Simulation summary

Tl₂RhS₃ (P2₁/m, monoclinic) by HSE06 → computed VBM–CBM gap 0.0 eV
ordered K₀.₅Li₀.₅I (Cmcm, orthorhombic) by HSE06 → computed VBM–CBM gap 4.9 eV
Cs₂SrCu₂H₆ (R-3m, rhombohedral) by r²SCAN → computed VBM–CBM gap 2.0 eV
Nb₂Ir₂InBi (I-42d, tetragonal) by HSE06 → computed VBM–CBM gap 1.0 eV
La₅Te₅S (C2/m, monoclinic) by r2SCAN+rVV10 → computed VBM–CBM gap 0.0 eV
Ba₂LaWO₆ (P2₁/c, monoclinic) by HSE06 → computed VBM–CBM gap 0.8 eV
Nb₂Mo₈Ga (C2/m, monoclinic) by r²SCAN → computed VBM–CBM gap 0.0 eV
C₂H₄N₈O₂Zn (C2/c, monoclinic) by r2SCAN+rVV10 → computed VBM–CBM gap 4.7 eV
CmHCl₂ (R3m, rhombohedral) by HSE06 → computed VBM–CBM gap 5.0 eV
BaAg₂GeSe₂S₂ (Fmm2, orthorhombic) by HSE06 → computed VBM–CBM gap 1.2 eV
Mg5CdO6 (C2/m) by HSE06 → computed VBM–CBM gap 4.5 eV
Cr(BF₄)F (C2/c, monoclinic) by HSE06 → computed VBM–CBM gap 4.2 eV